DFT results

tetragonal RuCo2PdSi8 in P4/mmm, at a pressure of 8 GPa
functional: DFT (PBE)
density of states within about 0.4 eV of the Fermi level: 0.311 states/eV per atom

Hf2Zr3TaN6 in P3m1
functional: AM05
density of states within about 0.4 eV of the Fermi level: 0.280 states/eV per atom

trigonal Ga4Al2N5P in P3m1, +2.4% (0001) biaxial strain
functional: DFT (PBE)
density of states within about 0.4 eV of the Fermi level: 0.039 states/eV per atom
energy relative to the unstrained cell: 13.73 meV/atom
mean in-plane stress, positive in tension: 7.013 GPa

cubic MnS2 in Fd-3m, ferromagnetic (001) sheets with alternating magnetization
functional: DFT (PBEsol)
density of states within about 0.4 eV of the Fermi level: 0.388 states/eV per atom
largest spin moment on one atom: 2.587 μB
energy relative to the ferromagnetic start: 26.89 meV per Mn atom
expt.: MnS2 (pyrite, Pa-3): ordered moment 5 μB (for Mn)

Ru2RhCo in Pmm2, +3% biaxial strain in the (001) plane
functional: vdW-DF-C09
density of states within about 0.4 eV of the Fermi level: 1.270 states/eV per atom
largest spin moment on one atom: 1.189 μB

monoclinic WMo3SeTe7 in Pm
functional: r²SCAN+rVV10
density of states within about 0.4 eV of the Fermi level: 0.299 states/eV per atom

orthorhombic FeCoNi2 in Pmm2, +2.4% (100) biaxial strain
functional: DFT (PBEsol)
density of states within about 0.4 eV of the Fermi level: 0.864 states/eV per atom
spin polarisation near the Fermi level: -49.90 %
largest spin moment on one atom: 2.760 μB
energy relative to the unstrained cell: 9.095 meV/atom
mean in-plane stress, positive in tension: 5.542 GPa

trigonal W2MoTaS8 in P3m1
functional: SCAN
remark: doubtful
density of states within about 0.4 eV of the Fermi level: 0.168 states/eV per atom